Q: What does r2SCAN+D3(BJ) give for H3CdSI3 (P1, #1)?
A: The volume is 29.1 A^3/atom.

Q: What does PET-OMAD-S (machine-learned potential) give for TiCuB (Cmcm)?
A: The volume is 10.6 A^3/atom.

Q: What does r2SCAN+rVV10 give for the Sr-Ag-Zn compound SrAg2Zn (R3m, #160)?
A: The volume is 23.8 A^3/atom.

Q: What does GGA-PBEsol give for the gold indium antimonide Au3In2Sb2 (P-1, #2)?
A: The volume is 23.4 A^3/atom.